Computed values

At the HISS level, a K interstitial defect (K(i)) in alpha-quartz SiO2 (net spin 1 μB at charge 0 and 0 μB at charge -1, in a metastable form at charge 0) (remark: one charge is never the lowest (negative U); such barriers missed their lab check, and real ones can be far lower) shows an electron capture barrier Eb (classical, CCD, initial charge state q = 0) of 0.11 eV, an activation barrier for capture of an electron at charge 0, Marcus model of 0.01 eV and a hole capture barrier from Marcus theory (initial charge state -1) of 1.57 eV. According to r2SCAN+rVV10, a surface N atom (bonded to 2 H and Si, and to Hf of the adsorbate; donating 2 H bonds to N; level with the adsorbate-free surface's top heavy atom) beside intact adsorbed HfBr4 on (0001)-oriented β-Si3N4 with surface concentrations of 6.0 × 10¹⁴ NH2/cm² and 6.0 × 10¹⁴ NH/cm² (coverage 0.67 per nm²) has a d_min(N–H) of 1.04 angstrom, a longest N-H bond distance of 1.05 angstrom, an interatomic distance between bonded N and Si atoms of 1.81 angstrom, an interatomic distance of the N-Hf bond (substrate to adsorbate) of 2.19 angstrom and a shortest donated H-bond distance d(H···N) of 1.81 angstrom. At the rev-vdW-DF2 level, MoO2Cl2* + H* → MoO2Cl* + HCl* on Si-terminated Mo5Si3(110) (remark: this method missed its lab check) shows an activation barrier with respect to the separately adsorbed reactants of 1.61 eV. At the r2SCAN-D4//ωB97X-D3(BJ) level, the gas-phase dissociative electron attachment e⁻ + AlMe2Et → AlMeEt + CH3⁻ (remark: not checked against measurements) shows a thermodynamic energy threshold E_thr at 0 K of 3.37 eV. According to harmonic transition-state theory on optB88-vdW//rev-vdW-DF2, cyclo[C(CHCH)CCCHCH]* → cyclo[C(CHC)CCCHCH]* + H* on Ru(10-15) (remark: the same calculation in rev-vdW-DF2 missed its lab check on barriers) has a base-10 logarithm of the forward reaction rate constant in s⁻¹ at 200 °C of 8.2, a base-10 logarithm of the forward reaction rate constant in s⁻¹ at 300 °C of 9.1, a base-10 logarithm of the forward reaction rate constant in s⁻¹ at 400 °C of 9.7 and a log10 of the site-normalized backward rate constant in s⁻¹ at unit coverages, 300 °C of 5.8. According to PBE0-D3(BJ)//ωB97X-D3(BJ), the gas-phase ion-pair formation e⁻ + Ir(Me-amd)(C2H4) → Ir(Me-amd)⁻ (rearranged) + C2H4⁺ + e⁻ (Me-amd: N,N'-dimethylacetamidinato) (remark: not checked against measurements; includes a large, rough spin-orbit shift) has a thermodynamic energy threshold E_thr at 0 K of 12.15 eV. According to r2SCAN ΔSCF on r2SCAN+rVV10 geometries, a Zr atom (in C6H18N3Zr; bonded to 3 N, and to 2 O of the surface) of the adsorbed product of the step O-H* + Zr(NMe2)4 → O-Zr(NMe2)3* + HNMe2 on monoclinic ZrO2(-111) hydroxylated to 4.5 bridged OH groups/nm² (coverage 0.75 per nm²) (remark: its lab check passed, but had no case like this; its calibration, in a metal, may not carry over; the product may have lower forms; less sure for a transition metal in a compound) has a Zr 3d5/2 binding energy (referenced to the vacuum level of the adsorbate-free surface, calibrated to one measured line) of 185.26 eV. According to r2SCAN ΔSCF on r2SCAN+rVV10 geometries, a surface Mo atom (bonded to 10 Mo, and to 2 F and N of the adsorbate; 0.1 Å above the adsorbate-free surface's top heavy atom) beside reacted NF3 (split into N (on Mo) and 3 × F (on Mo)) on bare Mo(110) (coverage 0.89 per nm²) (remark: its lab check passed, but had no case like this; other products may be lower) has a Mo 3d5/2 BE (vs. EF, one-point calibration to experiment) of 228.14 eV, a Mo 3d5/2 BE shift from the substrate signal of 0.24 eV, a Mo 3d5/2 BE shift from the substrate line (initial-state part only) of 0.51 eV and a final-state term of ΔEB(Mo 3d5/2) relative to the substrate peak of -0.27 eV.